First-principles data

[DFT (r2SCAN)] Ba2Mg6PdGa (No. 166): worst-axis resistivity scaling figure of merit ρ_0 × λ = 38.2 ×10⁻¹⁶ Ω m²
[DFT (r2SCAN)] PaGeO4F (No. 12): volume = 15.1 Å³ per atom
[DFT (r2SCAN)] Y6InGa2 (No. 71): 4s orbital population per Ga atom (occupied states) = 1.1, occupied Ga 4s band center relative to the Fermi level = -6.33 eV, 4p orbital population per Ga atom (occupied states) = 2.6, occupied Ga 4p band center relative to the Fermi level = -1.74 eV
[r²SCAN+U] GdVF6 (Fm-3m): effective valence band density of states (300 K) = 1.4e+21 per cm³, ΔE to next VB (same spin) = 0.00 eV